DFT results

crystal, symmetry, functional, bulk modulus [GPa]
Ta3W2Mo, "P3m1, trigonal", DFT (PBEsol), 257
RuRh2Ga3, "P4/mmm, tetragonal", PET-MAD-S 1.6 (machine-learned potential), 185